Calculated properties

| crystal | space group | theory | result |
|---|---|---|---|
| BiPd2Se3 | P-3m1 | r²SCAN | nearest neighbours (Pd–Se) 2.50 Å; nearest neighbours (Bi–Pd) 2.93 Å |
| Au3Nb12Ta | Pmmm, orthorhombic | r²SCAN | nearest neighbours (Nb–Nb) 2.54 Å; nearest neighbours (Nb–Au) 2.91 Å; nearest neighbours (Ta–Nb) 2.91 Å |
| Sc2Nb | C2/m | r²SCAN | nearest neighbours (Nb–Nb) 2.65 Å; nearest neighbours (Sc–Nb) 2.97 Å; nearest neighbours (Sc–Sc) 3.09 Å |
| CH6Cl3PZn | P1 | r²SCAN+rVV10 | nearest neighbours (C–H) 1.09 Å; nearest neighbours (P–H) 1.40 Å; nearest neighbours (Zn–Cl) 2.21 Å |
| GaNaS2 | I-42d, tetragonal | r²SCAN | nearest neighbours (Ga–S) 2.28 Å; nearest neighbours (Na–S) 2.78 Å |
| FeAgLaCaO6 | P1, triclinic | r²SCAN+U | nearest neighbours (Fe–O) 1.82 Å; nearest neighbours (Ag–O) 2.01 Å; nearest neighbours (Ca–O) 2.31 Å; nearest neighbours (La–O) 2.39 Å |
| PuSrBr4 | R-3m, rhombohedral | r²SCAN+rVV10 | nearest neighbours (Pu–Br) 3.14 Å; nearest neighbours (Sr–Br) 3.16 Å |
| LiKTeCl6 | P312, trigonal | r²SCAN+rVV10 | nearest neighbours (Li–Cl) 2.55 Å; nearest neighbours (Te–Cl) 2.56 Å; nearest neighbours (K–Cl) 3.08 Å |
| Zn4Cu4Ca3 | I-43m, cubic | r²SCAN | nearest neighbours (Cu–Zn) 2.35 Å; nearest neighbours (Ca–Zn) 3.08 Å |
| SiO2 | Cmcm, orthorhombic | r²SCAN | nearest neighbours (Si–O) 1.60 Å |
| Eu2BN2Cl | R-3m | r²SCAN | nearest neighbours (B–N) 1.34 Å; nearest neighbours (Eu–N) 2.46 Å; nearest neighbours (Eu–Cl) 3.10 Å |
| Al2Fe3V | Cmmm, orthorhombic | r²SCAN | nearest neighbours (V–Fe) 2.45 Å; nearest neighbours (Fe–Al) 2.48 Å |
| NpLa2Na3Te6 | C2/m, monoclinic | r²SCAN+rVV10 | nearest neighbours (Np–Te) 3.17 Å; nearest neighbours (La–Te) 3.22 Å; nearest neighbours (Na–Te) 3.23 Å |
| C5H8N10 | P21, monoclinic | r²SCAN+rVV10 | nearest neighbours (H–N) 1.01 Å; nearest neighbours (C–N) 1.16 Å; nearest neighbours (N–N) 1.32 Å |
| Sc3NbNi8 | R3m | r²SCAN | nearest neighbours (Ni–Ni) 2.38 Å; nearest neighbours (Nb–Ni) 2.77 Å; nearest neighbours (Sc–Ni) 2.80 Å |
| Ti5O8 | P1, triclinic | r²SCAN+U | nearest neighbours (Ti–O) 1.80 Å |
| TiAg2K2S4 | P42/mcm, tetragonal | r²SCAN+rVV10 | nearest neighbours (Ti–S) 2.30 Å; nearest neighbours (Ag–S) 2.52 Å; nearest neighbours (K–S) 3.35 Å |
| Zn3PtSc4 | P4/mmm, tetragonal | r²SCAN | nearest neighbours (Sc–Pt) 2.84 Å; nearest neighbours (Sc–Zn) 2.87 Å |
| CoCmO3 | R-3c, rhombohedral | r²SCAN+U | nearest neighbours (Co–O) 1.93 Å; nearest neighbours (Cm–O) 2.32 Å |
| SnSr4I4 | C2/m, monoclinic | r²SCAN+rVV10 | nearest neighbours (Sr–Sn) 3.15 Å; nearest neighbours (Sr–I) 3.36 Å |
| K2PF6Br | C2/m, monoclinic | r²SCAN | nearest neighbours (P–F) 1.61 Å; nearest neighbours (K–F) 2.77 Å; nearest neighbours (K–Br) 3.37 Å |
| AlAgMgSc | F-43m, cubic | r²SCAN | nearest neighbours (Mg–Ag) 2.91 Å; nearest neighbours (Sc–Ag) 2.91 Å; nearest neighbours (Sc–Al) 2.91 Å |
| ZnPd2Ti | Fm-3m, cubic | r²SCAN | nearest neighbours (Pd–Zn) 2.67 Å; nearest neighbours (Ti–Pd) 2.67 Å |
| C10H12CdCl2CuN4O7 | P-1 | r²SCAN+rVV10 | nearest neighbours (O–H) 0.97 Å; nearest neighbours (C–H) 1.08 Å; nearest neighbours (C–O) 1.24 Å; nearest neighbours (C–N) 1.32 Å; nearest neighbours (Cu–O) 1.95 Å; nearest neighbours (H–Cl) 2.17 Å |